Calculated properties

| compound | space group | system | theory | remark | result |
|---|---|---|---|---|---|
| Rb2CdPb | Cmcm, #63 | Pb-site Bi, 1 out of 8 | r²SCAN | doubtful | substitution energy -0.5 eV |
| WMo2Si6 | Fmmm, #69 | - | rev-vdW-DF2 | - | calculated electronic band gap 0.0 eV |
| Cs2MnF5 | P4/mmm, #123 | Mn-site Cd, 1 out of 4 | HSE06 | not the ground state | total spin magnetic moment of the cell 11 μ_B; maximum site-projected spin moment 3.691 μ_B |
| HfFeIr2CoNiGa2 | I2_12_12_1, #24 | - | PBEsol | - | volumetric mass density 13.59 g/cc; mean NN distance 2.550 Å; unit-cell edge length a 5.610 Å; b-axis length 5.615 Å; unit-cell parameter c 13.59 Å; average distance between Co and its 13 nearest neighbours 2.710 Å |